First-principles data

crystal  space group  case  theory  remark  ionisation energy [eV]
Al2GeTe  I-42d  (110) surface plane, t_film = 10.5 Å  SCAN  -  5.0
CdCl2SSn  Cmcm  two-dimensional crystal, 1-layer slab  TASK  -  6.5
Cd3Mg2STe4  R3m  (11-20) surface plane, t_film = 4.5 Å  HISS  -  6.4
Fr2S2Te  Cmc21  (110) surface plane, t_film = 6.4 Å  TASK  -  3.1
ordered Ge0.25Si0.75  Pmmn  (001) surface plane, H-passivated thin film, t = 21.9 Å  PBEsol  -  4.6
LaPTe  Pnma  (010) surface, 8.0 Å film  HSE06  -  4.7
ordered Si0.5Ge0.25Sn0.25  P2/m  (100) surface plane, H-passivated thin film, t = 6.7 Å  r2SCAN  -  4.4
AsP  P3m1  two-dimensional crystal, 1-layer slab  LDA  doubtful  6.1
CdZnS2  -  (110) film, about 10 Å thick ({21-30} on the underlying hexagonal axes)  r2SCAN  -  6.1
KH2MnPO5  Pmn21  (100) surface, 5.7 Å film  HSE06  not the ground state  5.7
Ag2HgSiSeTe3  Cm  (010) surface, 4.4 Å film  HSE06  -  5.6
ReSeTe  -  neutral Se vacancy (site 1 of 2) in a sheet, 36 atoms per supercell  HSE12s+SOC  -  5.0
Bi2I2SSe  -  Br replacing I (site 2 of 2) in a sheet, substituted fraction x = 1/12  r2SCAN  doubtful  6.4
CsNaTe  P4/nmm  (100) surface plane, t_film = 5.2 Å  LDA  -  3.2
Cl6PdTl2  Fm-3m  (111) surface plane, t_film = 11.2 Å  MGGAC  -  7.5
Sn2Ge3Te5  Cm  (010) surface, 4.3 Å film  PBEsol  -  4.4
ordered Ba0.8Ca0.2Te  R-3m  (11-20) surface plane, t_film = 9.6 Å  MS0  -  4.2
F3InTl  C2/m  (010) surface plane, t_film = 8.7 Å  HSE06  -  6.0
FeO4S  Pmn21  (100) surface plane, t_film = 5.9 Å  HISS  not the ground state  8.2
Hf3Lu4O12  P-1  (010) surface plane, t_film = 12.1 Å  PBEsol  -  6.2
RbSb  P21/c  (010) surface plane, t_film = 7.2 Å  r2SCAN  -  2.9
AgAuCl4  C2/c  two-dimensional crystal, 1-layer slab  HSE06+D3  -  7.9
trigonal BiF3  -  (0001) surface plane, t_film = 7.2 Å  PBEsol  -  8.4
GeInS3  -  two-dimensional crystal  HSE06  -  6.9